DFT results

## Ca2RuSbO7 in Imma, (001) surface
r2SCAN results
surface formation energy: 1.4 J/m²